{"compound": "hydroxylated monoclinic HfO2(-111) slab carrying 2.3 terminal OH groups, 2.3 bridging OH groups and 2.3 H2O molecules per square nanometer of surface", "system": "surface Hf atom (bonded to 6 O, and to Cl of the adsorbate; 1.9 Å below the adsorbate-free surface's top heavy atom; one of 2 alike) beside reacted Si2Cl6 (split into Cl4Si2 (on O) and 2 × Cl (on Hf)), surface coverage 0.76 nm⁻²", "method": "PBEsol ΔSCF on r2SCAN+rVV10 geometries", "remark": "its lab check passed, but had no case like this; other products may be lower; less sure for a transition metal in a compound", "Hf 4f7/2 core-level shift with respect to the substrate line [eV]": 0.09}
{"compound": "aniline adsorbed on α-cristobalite SiO2(101) with 4.9 Si-H per nm²", "system": "molecularly adsorbed at 0.61 per nm²", "method": "r2SCAN+rVV10", "remark": "not checked against measurements", "electronic adsorption energy ΔE_ads, exothermic negative [eV]": -0.45}